r2SCAN gives a neutral In-site vacancy (VIn) in B2 InY [Pm-3m] (cell size N_atoms = 32) a density of states within about 0.4 eV of the Fermi level of 0.561 states/eV per atom.
r2SCAN gives Hf substituting for Al (site 2 of 3) in FeAl6 [Cmcm] (1 in 24) a density of states within about 0.4 eV of the Fermi level of 0.334 states/eV per atom.
AM05 predicts that a neutral N-site vacancy (VN) (site 2 of 3) in AlB3N3As [Pm] (cell size N_atoms = 32) has a density of states within about 0.4 eV of the Fermi level of 0.093 states/eV per atom.
r2SCAN+rVV10 predicts that VNi [P4/nmm] has a density of states within about 0.4 eV of the Fermi level of 0.853 states/eV per atom.
r2SCAN predicts that Ga4InPt3La2 [C222] has a density of states within about 0.4 eV of the Fermi level of 0.526 states/eV per atom.
rev-vdW-DF2 predicts that In5SbTe9 [P31m] has a density of states within about 0.4 eV of the Fermi level of 0.423 states/eV per atom.
PBEsol gives the neutral N interstitial (N_i) in Ga3Au4La2Si [P-4m2] (cell size N_atoms = 30) a density of states within about 0.4 eV of the Fermi level of 0.456 states/eV per atom.
HSE06+D3(BJ) gives neutral Te on the W site (TeW) in WNbS3Te [Pm] (cell size N_atoms = 36) a density of states within about 0.4 eV of the Fermi level of 0.288 states/eV per atom.
r2SCAN predicts that CuNi2PdSc4 [R-3m] has a density of states within about 0.4 eV of the Fermi level of 0.646 states/eV per atom.
PBEsol gives neutral Pd on the Ru site (Pd_Ru) in PdRuV6 [Pm-3] (cell size N_atoms = 32) a density of states within about 0.4 eV of the Fermi level of 1.035 states/eV per atom.
PBEsol gives SnNi3 [Pmmn] a density of states within about 0.4 eV of the Fermi level of 0.872 states/eV per atom.
LDA gives a Pb dopant on a Ti site (PbTi) in 1T-titanium(IV) selenide [P-3m1] (on 1 of 9 sublattice sites) a density of states within about 0.4 eV of the Fermi level of 0.406 states/eV per atom.